Computed values

According to EAM (force field), the (100) surface plane of MoW2 (space group C2/m, no. 12) (19.1 Å film) has a surface energy σ of 2.7 J/m2.

At the PBEsol level, a Co atom occupying a Cr lattice site (next to 12 Cr and 2 P) in Cr3P (space group I-4, no. 82) (4.17% Co) shows a N(E) within ~0.4 eV of EF of 0.996 states/eV per atom.

At the PBEsol level, the (010) surface plane of SnIn5 (space group C2/m, no. 12) (3.4 Å film) (remark: doubtful) shows a z_max − z_min of the slab's atomic positions of 1.451 Å.

At the PBEsol level, Ag3LiH4F8 (space group R-3m, no. 166) shows a G_Hill of 5.90 GPa, a Hill-averaged Young's modulus of 16.93 GPa, a C11 of 47.72 GPa, a C12 of 35.03 GPa, a C13 of 39.67 GPa and a C33 of 78.00 GPa.

According to LDA, the (110) surface plane of ZnMgO2 (space group P4/mmm, no. 123) (4.2 Å film) (remark: doubtful: it includes the strain energy of another functional's geometry) has a surface energy σ of 1.1 J/m2.

At the PET-OMat-S (machine-learned potential) level, Ga3In3As4PSb (space group Pm, no. 6) shows a longitudinal acoustic velocity (polycrystalline average) of 4.202 km/s, a polycrystalline shear wave velocity of 2.373 km/s and a ΘD (elastic) of 261.4 K.

According to LDA, a neutral Hf vacancy (5-fold site) in Hf4CN2 (space group I4/mmm) (35-atom cell, from the pure elements) has an E_form of 4.7 eV.

At the PBE level, the (010) surface plane of WSiC2 (space group Pmn2_1, no. 31) (19.9 Å film) (remark: doubtful: the cells may differ in a second way, such as a distortion that only some of them made, so their differences needn't come from the stated change) shows a N(E) within ~0.2 eV of EF of 0.656 states/eV per atom.

According to r2SCAN, an atomically thin sheet of HfZr3Se8 (remark: doubtful) has an ionization energy of 6.2 eV.

According to r2SCAN, a vanadium atom occupying a Mo lattice site in MoW2Si6 (space group C222, no. 21) (1 in 4) has a length of lattice vector a of 4.584 Å, a b lattice parameter of 7.950 Å, a lattice constant c of 6.557 Å, an average of the 10 shortest interatomic distances from the doping site of 2.576 Å and an atomic volume change ΔΩ/Ω0 of -0.511 %.

At the EAM (force field) level, Ni6CoFe7 (space group P4/mmm, no. 123) shows a bulk modulus B of 139 GPa.

According to PW91, the (11-20) surface plane of In2NP (space group P3m1, no. 156) (7.8 Å film) has an ionization energy of 5.3 eV.

At the PET-OMat-S (machine-learned potential) level, a neutral Al-on-P antisite (site 2 of 2) in Al8P4Sb3As (space group R3m) (32-atom cell, from the pure elements) shows an E_form of 3.3 eV.

According to PBE+D3(BJ), TiSnSe4 (space group C2/m) has a N(E) within ~0.2 eV of EF of 0.338 states/eV per atom.

According to PBE, the (010) surface of Cu3AlIn2O6 (space group C2/m) (4.7 Å film) has an ionization energy of 4.1 eV.

According to r2SCAN, a neutral missing Cd atom in CdAl2 (space group I4/mmm, no. 139) (27-atom cell) has a N(E) within ~0.4 eV of EF of 0.413 states/eV per atom.

At the PET-MAD-S 1.6 (machine-learned potential) level, Zr2Hf3C5 (space group R-3m, no. 166) shows a bulk modulus B of 213 GPa.

At the rev-vdW-DF2 level, SnGeSeTe (space group P2_1/m, no. 11) shows an average volume per atom of 28 Å^3/atom.

According to PBE, the (100) surface plane of alpha-PbO2-type TiO2 (6.8 Å film) has an ionization energy of 7.8 eV. Measurements on TiO2 (phase not stated) find an ionisation energy of 7.3 eV.

According to PBEsol, a neutral Si-on-Co antisite defect in NiCoSi4 (space group P4/mmm, no. 123) (24-atom cell) has a N(E) within ~0.4 eV of EF of 0.270 states/eV per atom.

According to PBE, a neutral Ga-on-In antisite defect (site 1 of 3) in Ga3In3PAs5 (space group P3m1, no. 156) (36-atom cell) has a theoretical E_LUMO − E_HOMO of 0.000 eV.

According to PBE, the (001) surface plane of ZnP2O6 (space group C2/c, no. 15) (7.1 Å film) has a mean nearest-neighbour distance of 1.576 Å, a z_max − z_min of the slab's atomic positions of 8.760 Å and a min. internuclear distance of 1.476 Å.

At the PBEsol level, the (110) surface plane of BiIn (space group F-43m, no. 216) (11.8 Å film) (remark: doubtful: the gap is so narrow that the bands may be crossed or inverted) shows a theoretical minimum direct band gap of 0.030 eV.

At the PBEsol level, the (110) surface plane of Cu3AgO2 (space group Cmce, no. 64) (8.8 Å film) (remark: doubtful: the cells may differ in a second way, such as a distortion that only some of them made, so their differences needn't come from the stated change) shows a surface energy σ of 0.9 J/m2.